Simulation summary

compound; symmetry; method; volume [Å³/atom]
AlMn3Ti2; Cmmm; PET-OMat-S (machine-learned potential); 13.3